First-principles data

## rhombohedral yttrium carbide Y5C3 (R-3m, rhombohedral)
r2SCAN+rVV10 results
magnetization M: 0.2 Bohr magnetons per atom